Computed values

When AuFeOS (Cmme) is calculated with LDA, the density of states N(E) averaged over approximately EF ± 0.4 eV is 0.678 states/eV per atom and the max. atomic spin moment ms is 3.346 μB. We ran PET-OMat-S (machine-learned potential) on LaAu (Cmcm) (-0.5% biaxial strain in the (001) plane) and found that its E_strained − E_unstrained is 0.380 meV/atom and its mean in-plane normal stress in the tension-positive convention is -0.444 GPa.